reaction MoCp(CO)2(NO)* → MoCp(CO)(NO)* + CO* on Mo(110) precovered with 1.1 (Cp) per nm², surface cell area 1.75 nm²
functional: r2SCAN+rVV10//rev-vdW-DF2
remark: the same calculation in rev-vdW-DF2 missed its lab check on clean surfaces' barriers; it may split as it lands; the barrier may be too high, as the path starts above the reactants' lowest state
reaction barrier measured from the adsorbed reactant: 0.78 eV

CH₃CH₂NHCH₃* → CH₃CHNHCH₃* + H* on Ru(101̄5)
functional: RPBE//rev-vdW-DF2
reaction barrier measured from the adsorbed reactant: 0.55 eV
transition-state energy referenced to the vapour-phase reactant: -0.10 eV